When cubic ScAl (Pm-3m, cubic) is calculated with PBEsol on rescaled r²SCAN geometries (remark: not checked against measurements), the ballistic conductance per cross-sectional area of the bulk crystal for [10-1] transport at room temperature is 0.381 ×10¹⁵ S/m². We ran PBEsol + non-self-consistent spin-orbit coupling on rescaled r²SCAN geometries on cubic hafnium(III) nitride (Fm-3m, cubic) (remark: not checked against measurements) and found that its ballistic conductance per cross-sectional area of the bulk crystal for [001] transport at room temperature is 1.05 ×10¹⁵ S/m². We ran RPBE on rescaled r²SCAN geometries on Ta2Si (I4/mcm) (remark: not checked against measurements) and found that its ballistic conductance per cross-sectional area of the bulk crystal for [110] transport at room temperature is 0.397 ×10¹⁵ S/m². We ran GGA-PBEsol on cubic nickel (Fm-3m, cubic) (remark: not checked against measurements) and found that its ballistic conductance per cross-sectional area of the bulk crystal for [001] transport at room temperature is 1.94 ×10¹⁵ S/m². When hexagonal niobium disilicide (P6222, hexagonal) is calculated with PBEsol + non-self-consistent spin-orbit coupling on rescaled r²SCAN geometries (remark: not checked against measurements), the ballistic conductance per cross-sectional area of the bulk crystal for [11-2-3] transport at room temperature is 0.377 ×10¹⁵ S/m². We ran RPBE on rescaled r²SCAN geometries on cubic tantalum(III) nitride (Fm-3m, cubic) (remark: not checked against measurements) and found that its ballistic conductance per cross-sectional area of the bulk crystal for [1-21] transport at room temperature is 1.62 ×10¹⁵ S/m². We ran PBEsol on rescaled r²SCAN geometries on cubic tantalum(IV) carbide (Fm-3m, cubic) (remark: not checked against measurements) and found that its ballistic conductance per cross-sectional area of the bulk crystal for [110] transport at room temperature is 1.08 ×10¹⁵ S/m². We ran PBEsol on rescaled r²SCAN geometries on hexagonal titanium (P63/mmc, hexagonal) (remark: not checked against measurements) and found that its ballistic conductance per cross-sectional area of the bulk crystal for [1-210] transport at room temperature is 0.653 ×10¹⁵ S/m².